Computed values

Ba3Sr3Sn2PbGe3 (C2) was studied in r²SCAN+rVV10+SOC (remark: doubtful: it includes the strain energy of another functional's geometry), where its E_mix (ref. BaSrSnGe and BaSrPbGe, both Amm2) equals 0.188 meV/atom.

Within N12-SX, a neutral Ba vacancy (12-fold site) in Ba2Ta2O7 (Cmcm) (44-atom cell) (remark: doubtful: the moment doesn't fit the electron count, so bands are partly filled on this k-mesh) is found to have a computed maximum gap around the Fermi energy of 4.258 eV, a computed ε(lowest unoccupied) − ε(highest occupied) of 0.000 eV, a total spin moment per cell of 0.500 μ_B and a maximum local spin moment of 0.164 μ_B.

Within vdW-DF-C09, a thin (110)-oriented layer of ScNi (about 9 Å thick, with Cu for the outermost Ni) is found to have a density of electronic states g(E) within roughly 0.2 eV on either side of the Fermi level of 0.929 states/eV per atom.

Within DFT (r2SCAN), Sc4Pd4SnPb (P4/m) is found to have a formation energy of -0.87 eV atom⁻¹.

An I(Cl) center in a sheet of OsO2Cl2 (1 in 8) was studied in PBEsol+SOC (remark: doubtful), where its density of electronic states g(E) within roughly 0.4 eV on either side of the Fermi level equals 0.664 states/eV per atom, its total spin moment per cell equals 0.000 μ_B and its maximum local spin moment equals 0.000 μ_B.

Within hybrid DFT (HSE06), the Cu2GeS2Te (1 0 0) surface (Imm2) (5.9 Å film) (remark: doubtful: it includes the strain energy of another functional's geometry) is found to have a specific surface energy of 0.41 J/m^2.

Within DFT-PBEsol, a neutral Ga-on-Ge antisite in Sc3RuGa3Ge2 (P31m) (54-atom cell) is found to have a density of electronic states g(E) within roughly 0.4 eV on either side of the Fermi level of 0.350 states/eV per atom.

A neutral Vac(N) center in rock-salt ScN (Fm-3m) (32-atom cell, Sc-rich) was studied in DFT-PBEsol, where its formation enthalpy equals -0.62 eV.